Calculated properties

crystal, symmetry, system, method, remark, surface formation energy [J m⁻²], experiment
NaLi2Bi, Fm-3m, (110) surface, r²SCAN, -, 0.48, -
(11-21) InPdDy surface, P-62m, -, r²SCAN, -, 1.15, -
(110) chalcopyrite zinc silicon arsenide surface, I-42d, -, r2SCAN+rVV10, -, 0.91, -
(311) In7Te surface, Fm-3m, -, r2SCAN+rVV10, -, 0.47, -
(1-22) P4O7Se surface, P-1, -, r2SCAN+rVV10, -, 0.14, -
(100) Zn9Ni2Y3 surface, Immm, ISPIN = 1, r²SCAN, -, 1.34, -
(110) K2NiF4-type CoSr2O4 surface, -, -, r²SCAN, -, 0.85, -
Zn2TeSe, P-4m2, (112) surface, r²SCAN, -, 0.33, -
MnF4, I41/a, (001) surface, r2SCAN+U, -, 0.25, -
Fe2TiAl, Fm-3m, (210) surface, r²SCAN, -, 2.25, -
MnSiF6 (manganese fluorosilicate), R-3, (01-15) surface, r2SCAN+U, -, 0.60, -
cementite (Fe3C), Pnma, (021) surface, r²SCAN, -, 2.22, -
delta-Ni2Al3, P-3m1, "(0001) surface, no spin", r²SCAN, -, 1.86, -
(10-12) omega-phase zirconium surface, -, -, r²SCAN, -, 1.94, "Zr (α (hcp), P63/mmc): mean surface energy = 1.9 J/m²"
(031) CuNaS2 surface, Pnnm, -, r2SCAN+rVV10, -, 0.38, -
(114) Sc2CaF8 surface, I-42m, -, r²SCAN, -, 0.60, -
(20-21) Co3YGeB surface, P6/mmm, -, r²SCAN, -, 2.14, -
(310) RuZnO4 surface, Cmmm, -, r²SCAN, -, 0.78, -
Na3PdIn3O8, C2/m, (11-2) surface, r²SCAN, -, 0.92, -
(112) CoNb4Si surface, P4/mcc, ISPIN = 1, r²SCAN, -, 2.60, -
Zr5CuSb3, P63/mcm, (11-20) surface, r²SCAN, -, 1.48, -
Ca3Pd6Bi5, Immm, (011) surface, r²SCAN, perhaps lowered by a distortion, 0.60, -
(100) Sn2Co21B6 surface, Fm-3m, -, r²SCAN, -, 2.15, -
VH2 (vanadium dihydride), I4/mmm, (101) surface, r²SCAN, -, 1.00, -